compound & case & method & remark & nuclear quadrupole coupling constant C_Q of ¹⁷O [MHz] \\
\hline
amorphous gallium zinc oxide with an atomic Ga:Zn ratio of 1:1 & O atom (bonded to 1 Ga and 2 Zn; 3.88 Å from the defect) at interstitial H (charge -1; as a hydroxyl; nearest metals Zn at 2.2 Å, Zn at 2.5 Å, Ga at 2.7 Å, Ga at 2.8 Å and Ga at 3.0 Å) & LAK on r2SCAN geometries & such values missed their lab check; a learned potential made the glass; metals trap two of the electrons & -3.02 \\
amorphous indium gallium zinc oxide with an atomic ratio of In:Ga:Zn = 3:2:1 & O atom (bonded to 1 In and 2 Ga; to 2 In and 2 Ga without the defect; 2.59 Å from the defect) at interstitial H (charge -1; as a hydroxyl; nearest metals Ga at 2.3 Å, Ga at 2.5 Å, In at 2.6 Å, In at 3.1 Å and In at 3.2 Å) & HSE06 on r2SCAN geometries & such values missed their lab check; a learned potential made the glass; metals trap two of the electrons, and in HSE06 such forms are almost never as stable as charge +1; includes a lasting rearrangement of the glass & 5.68 \\